## Pb3SiSn4 [Cm]
PET-OMat-S (machine-learned potential) results
volume: 37 A^3/atom

## MgCuSn [F-43m], (110) surface, 6.6 Å film
PET-MAD-S 1.6 (machine-learned potential) results
surface energy γ: 1.1 J/m²

## cubic InN, (1 1 0) surface, 12.5 Å thin film
DFT (r2SCAN) results
electron affinity χ: 4.8 eV
measured: InN (P63mc): electron affinity = 5.8 eV (approximate value)

## S3Se2Sn3Te, two-dimensional structure
DFT (PBEsol) results
remark: doubtful: it includes the strain energy of another functional's geometry
mixing energy relative to isostructural SnSSe and SnSTe sheets: -1.099 meV per atom

## bcc Au, (1 1 1) surface, 17.8 Å thin film
DFT (PBEsol) results
work function Φ: 5.1 eV
measured: Au (fcc, Fm-3m): work function = 5.31 eV ((111) face)

## Cd2MgSeTe2 [P3m1]
DFT (PBEsol) results
calculated density: 5.138 g/cm³
mean nearest-neighbour (NN) spacing: 2.707 Å
a-axis lattice constant: 4.467 Å
c: 21.81 Å
average nearest-neighbor distance around Mg (CN = 4): 2.700 Å

## BiCaFS2 [P4/nmm], two-dimensional structure, N = 2 layers
r2SCAN+D3(BJ)-ATM results
cleavage energy E_cl: 0.5 J/m²

## ordered Hf0.5Zr0.5O2 [P2_1/m], (0 1 0) surface, 3.6 Å thin film
DFT (PBE) results
ionisation energy: 6.2 eV

## NiSi2Ti [Pmn2_1], (1 0 0) surface, 5.7 Å thin film
DFT (PBEsol) results
surface energy γ: 1.7 J/m²

## CuS2Sc [P3m1], (11-20) surface, 9.3 Å thin film
DFT (PBEsol) results
surface energy γ: 0.7 J/m²

## cubic O3SrTi [Pm-3m], neutral titanium-on-strontium antisite, supercell of 40 atoms
DFT (PBE) results
mean radial displacement of the defect's first coordination shell (positive outward): -0.049 Å
displacement d_max of the most displaced host atom: 0.049 Å

## CaGa2Sb2 [R-3m], (11-20) surface, 6.5 Å thin film
DFT (PBE) results
surface energy γ: 0.6 J/m²

## CoNiSi2 [Pmm2], (1 1 0) surface, 4.4 Å thin film
DFT (LDA) results
work function Φ: 5.2 eV

## InN4Sc2Y [I-4m2], (1 0 0) surface, 9.3 Å thin film
DFT (r2SCAN) results
surface energy γ: 1.1 J/m²

## Fe3Ge2Mo3 [Pmmm]
rSCAN results
remark: doubtful: it includes the strain energy of another functional's geometry
enthalpy of formation: 0.1 eV/atom

## GeO6SiSn [P1]
hybrid DFT (HSE06) results
computed band gap: 4.6 eV

## AsGa3PSb [Imm2], (1 0 0) surface, 6.2 Å thin film
MACE-MPA-0 (machine-learned potential) results
surface energy γ: 0.5 J/m²

## Zr3NbC4 [R-3m], S substituting for C (next to 6 Zr), 1 in 16
DFT (PBEsol) results
D(E) averaged from about 0.4 eV below to about 0.4 eV above E_F: 0.248 states/eV per atom

## AsHgK4P [R3m]
PET-MAD-S 1.6 (machine-learned potential) results
enthalpy of formation: -0.5 eV/atom

## ScInAlGaO6 [R3]
DFT (PBE) results
a-axis lattice constant: 5.210 Å
c: 13.74 Å
calculated density: 5.437 g/cm³
mean nearest-neighbour (NN) spacing: 1.964 Å
average nearest-neighbor distance around Al (CN = 6): 1.958 Å
average nearest-neighbor distance around Ga (CN = 6): 2.050 Å

## CaCdCl4 [C2/m], sheet, 1 layer
PBEsol+D3(BJ) results
electron affinity χ: 4.0 eV

## ordered Mg0.75Cd0.25 [P6_3/mmc], (10-11) surface, 7.4 Å thin film
DFT (LDA) results
remark: doubtful
D(E) averaged from about 0.2 eV below to about 0.2 eV above E_F: 0.405 states/eV per atom

## BiPb [Fm-3m]
PET-OMAD-S (machine-learned potential) results
enthalpy of formation: 0.1 eV/atom

## Bi3SbTe6 [Cm]
PBEsol+D3 results
hole eff. mass (directional harmonic avg.): 0.132 m₀

## Cs2S3 [Cmc2_1], (1 0 0) surface, 11.4 Å thin film
DFT (PBE) results
electron affinity χ: 2.3 eV

## ordered Mo0.5W0.5Te2, two-dimensional structure
DFT (PBEsol) results
D(E) averaged from about 0.4 eV below to about 0.4 eV above E_F: 0.251 states/eV per atom
mixing energy relative to isostructural MoTe2 and WTe2 sheets: -0.314 meV per atom

## OTa6 [C2/m]
DFT (PBEsol) results
D(E) averaged from about 0.4 eV below to about 0.4 eV above E_F: 0.550 states/eV per atom

## ZrV2N3 [P-3m1]
MACE-MPA-0 (machine-learned potential) results
volume: 10 A^3/atom

## ordered MgSe0.25Te0.75 [Cm], (0 1 0) surface, 11.3 Å thin film
DFT (PBE) results
ionisation energy: 5.8 eV

## HfSSeSn2Te4, two-dimensional structure
DFT (PBE) results
D(E) averaged from about 0.4 eV below to about 0.4 eV above E_F: 0.306 states/eV per atom
mixing energy relative to isostructural HfSn2S5Se and HfSn2Te5Se sheets: 31.42 meV per atom

## C2Nb4PS [P-6m2], substitutional boron on the carbon site, +2.4% biaxial strain in the (0001) plane, 1/8 doping
DFT (PBE) results
a-axis lattice constant: 3.382 Å
c: 11.42 Å
mean distance between the dopant and its 6 nearest neighbours: 2.289 Å
relative change in mean atomic volume: 0.245 %

## ordered Na0.5Li0.5Ta0.5Nb0.5S3 [R3]
DFT (PBEsol) results
remark: doubtful
electron band mass: 0.49 m₀